Computed values

Formula & System & Functional & Remark & Result \\
\hline
NH2/NH-terminated β-Si3N4(0001) (6.0 NH2/nm², 6.0 NH/nm²) & etch step (*N)2(*NH)Hf(NH2) + HF(g) → (*N)2(*NH)HfF + NH3(g) (HF replacing NH2; Hf in place of the reacting Si atom; the site also has a dative bond to *NH), 1.50 nm² cell & HSE06-D3(BJ)//r2SCAN+rVV10 & not checked against measurements; a proton is already shared or passed in the adsorbed state & initial-state adsorption energy E_ad (negative for binding) -1.00 eV \\
α-cristobalite SiO2(101) slab with 4.9 single Si–OH groups per square nanometer of surface & reaction O-H* + In(acac)3 → O-In(acac)2* + Hacac (first ligand exchange), 1.63 nm² cell & rev-vdW-DF2//r2SCAN+rVV10 & not checked against measurements & reactant E_ad (negative for exothermic adsorption) -1.40 eV; energy of reaction ΔE_r (reactants and products both separated) -0.55 eV; reaction energy ΔE at the best site sampled, with reactants and products at infinite separation -0.81 eV; energy change on going from infinitely separated reactants to surface-bound products, before any desorb -1.31 eV; desorption energy of the gaseous byproduct 0.75 eV \\